Calculated properties

V_Si-3H complex near the Si3N4/Si(001) interface, 1.2 Å on the silicon side of interface no. 1
functional: HISS
remark: one site in one model; includes a wider rearrangement of the stack; the carrier is trapped on other atoms nearby; not checked against measurements
passivation reaction energy (negative if exothermic) exchanging atoms with H2 molecules (Fermi level at mid-gap of Si): -1.99 eV

C on Ga's site with added H near the interface of Al2O3 on cation-terminated In0.5Ga0.5As(001), 2.9 Å deep in In0.5Ga0.5As, from interface 1 at its cation-terminated top (001) face bordering Al2O3
functional: HISS
remark: one site in one model; includes a wider rearrangement of the stack; the defect moves or rebonds away from this site; not checked against measurements
passivation reaction energy (negative if exothermic) exchanging atoms with H2 molecules (Fermi level at mid-gap of In0.5Ga0.5As): -1.30 eV

complex of one nitrogen vacancy and 2 hydrogen atoms near the interface of Si3N4 on the polar surfaces of GaN, a-Si3N4/GaN(0001) Ga-face, interface 1, 1.5 Å into the a-Si3N4
functional: DFT (r2SCAN)
remark: one site in one model; the defect moves or rebonds away from this site; not checked against measurements
passivation reaction energy (negative if exothermic) exchanging atoms with H2 molecules (Fermi level at mid-gap of GaN): -1.19 eV

substitutional carbon (C_O) with additional hydrogen near the a-Al2O3/a-InGaZn4O7 heterointerface, 6.6 Å from interface 1 on the amorphous InGaZn4O7 side
functional: HISS
remark: one site in one model; a nearby site is lower; a lower state of another sort isn't counted; includes a wider rearrangement of the stack; an unsure charge correction; the passivant doesn't stay bonded at the defect; its depth differs with its charge; not checked against measurements
passivation reaction energy (negative if exothermic) exchanging atoms with H2 molecules (Fermi level at mid-gap of amorphous InGaZn4O7): -1.57 eV

O vacancy with added H near the Si4O5N2/Si(001) interface, 0.6 Å on the silicon side of interface no. 2
functional: HISS
remark: one site in one model; a nearby site is lower; a lower state of another sort isn't counted; not checked against measurements
passivation reaction energy (negative if exothermic) exchanging atoms with H2 molecules (Fermi level at mid-gap of Si): 0.41 eV